Computed values

When the neutral Sb vacancy (site 3 of 5) in Al6AsSb5 (Cm) (48-atom supercell, referenced to the pure elements) is calculated with r2SCAN meta-GGA, the ΔE_f is 3.97 eV.